First-principles data

Within VASP (PBEsol with hybrid band edges), aluminum-doped 4H-SiC with a doping concentration of 10^19 cm⁻³, annealed at 1250 °C after growth at 1400 °C, an anion share of 0.9 and a hydrogen pressure of 10^−4 bar (remark: hydrogen from H2 or its compound with the anion, whichever gives it the lower chemical potential) is found to have a log₁₀ of the hole density in cm⁻³ of 16.61, a log₁₀ of the concentration of compensating charges in cm⁻³ of 15.86, a common logarithm of the solubility per cubic centimeter of 19.00 and a solute supersaturation Δμ of -0.00124 eV. Within r2SCAN meta-GGA, the (212) surface plane of PtIrGe [Pnma, #62] is found to have a work function of 5.08 eV. Within DFT (PBEsol), antimony in silver at −1.5 GPa and 410 °C (remark: positive pressure is hydrostatic tension) is found to have an activation barrier for impurity exchange with a neighbouring vacancy of 0.525 eV and a relaxation volume of the solute of 6.74 Å³. arsenic-doped WSe2 with a dopant concentration of 10^19.7 cm⁻³, annealed at 425 °C after growth at 1100 °C, an anion share of 0.15 and a hydrogen partial pressure of 10^−3.5 bar was studied in HSE06 defect energies with mass action (remark: in holes, at the solubility limit), where its base-10 logarithm of the doping limit per cm³ equals 19.06. ZnCu2Pt3 [Cmmm, #65] was studied in r2SCAN meta-GGA, where its atomic volume equals 13.7 A^3/atom. Within DFT (PBEsol), Pb3ZnGe5O14 [P321] is found to have a crystallographic density D_x of 6.84 g cm⁻³. TiZrGeSi3 [Pmma, #51] was studied in DFT-LDA, where its net magnetization equals 0.00 μB/atom. Ca2PO4I [P21/c, #14] was studied in r2SCAN meta-GGA, where its E_form equals -2.91 eV atom⁻¹.